A (100) film of Ca2AlF8 (calcium aluminum fluoride) (approximately 13 Å thick, indexed in the ordered unit cell, with Ba on the outermost Ca sites) was studied in PBEsol, where its work function equals 6.19 eV.
Within HSE06, the (11-20) surface of Mn2Rh3Ge in P-3m1 (4.2 Å film) is found to have a work function of 4.47 eV.
The (010) surface plane of Zr2CoSi2 (zirconium cobalt silicide) in C2/m, no. 12 (film 7.7 angstroms in thickness) was studied in WC, where its work function equals 3.85 eV.
The (11-20) surface of Sc4Cu2ZnAl in R-3m (7.0 Å film) was studied in HSE06, where its work function equals 3.88 eV.
Within HSE12s, the (110) surface plane of Rh5AgIn4 intermetallic in P4/mmm, no. 123 (film 9.0 angstroms in thickness) is found to have a work function of 4.51 eV.
Within HISS, a (101) film of NiCuIn4 intermetallic (t_film ≈ 7 Å, surface ∥ parent {111}_cubic) (remark: doubtful) is found to have a work function of 4.19 eV.
Within HSE12s, the (0001) surface plane of Cu3Al intermetallic in P6_3/mmc, no. 194 (film 8.4 angstroms in thickness) is found to have a work function of 4.74 eV.
The (110) surface plane of half-Heusler MgPdSb (film 15.5 angstroms in thickness) was studied in HISS, where its work function equals 4.57 eV.
Within HSE06, the (101) surface plane of Ti2IrGe2 (titanium iridium germanide) in P4/mnc, no. 128 (film 9.6 angstroms in thickness) is found to have a work function of 4.57 eV.
Within r2SCAN, the (11-20) surface plane of Cs3K2AuAs2 (cesium potassium gold arsenide) in R-3m, no. 166 (film 6.0 angstroms in thickness) is found to have a work function of 1.48 eV.
Within r2SCAN, the (010) surface of WAlO4 in Cmmm (10.0 Å film) is found to have a work function of 5.13 eV.
Within optB86b-vdW, the (110) surface plane of RuPtNi2Al4 intermetallic in P4mm, no. 99 (film 10.6 angstroms in thickness) is found to have a work function of 4.93 eV.